Computed values

Sr4As3PF4 in No. 8 by r²SCAN -> formation energy per atom -2.57 eV atom⁻¹
Sc5As3Se3 in No. 25 by PET-OMat-S (machine-learned potential) -> formation energy per atom -1.11 eV atom⁻¹
Ba3SnN in No. 194 by r²SCAN-L (remark: doubtful: it includes the strain energy of another functional's geometry) -> formation energy per atom -0.72 eV atom⁻¹
Ge3Si6C in No. 160 by LDA (remark: doubtful: it includes the strain energy of another functional's geometry) -> formation energy per atom 0.24 eV atom⁻¹
ScZrFeGe2 in No. 12 by LDA (remark: doubtful: it includes the strain energy of another functional's geometry) -> formation energy per atom -0.79 eV atom⁻¹
Ni2AlSiGe2 in No. 1 by r²SCAN -> formation energy per atom -0.30 eV atom⁻¹
ZrTi6Sb6 in P6/mmm by HSE (remark: doubtful: it includes the strain energy of another functional's geometry) -> formation energy per atom -0.68 eV atom⁻¹
Ag3ScAl2O6 in No. 12 by BEEF-vdW -> formation energy per atom -2.11 eV atom⁻¹
RuRh in No. 164 by r²SCAN -> formation energy per atom -0.01 eV atom⁻¹
Rh5Cu2 in No. 71 by r²SCAN -> formation energy per atom 0.05 eV atom⁻¹
Ni3P in Cmcm by LDA (remark: doubtful: it includes the strain energy of another functional's geometry) -> formation energy per atom -0.52 eV atom⁻¹; vs observed: Ni3P (I-4): formation enthalpy -50.2 kcal/mol (298 K)
Fe3RuGa2 in No. 1 by GGA-PBEsol (remark: doubtful: it relaxed to a cell whose proportions differ from the given one's by over 8%) -> formation energy per atom -0.09 eV atom⁻¹
BaNi2Si in R-3m by LDA (remark: doubtful: it includes the strain energy of another functional's geometry) -> formation energy per atom -0.47 eV atom⁻¹
PtNiAl2 in No. 225 by r²SCAN -> formation energy per atom -0.85 eV atom⁻¹
RuNiGe4 in No. 140 by PET-OMat-S (machine-learned potential) -> formation energy per atom -0.15 eV atom⁻¹
FeRuZn6 in Cmcm by HSE (remark: not the ground state; doubtful: it includes the strain energy of another functional's geometry) -> formation energy per atom -0.08 eV atom⁻¹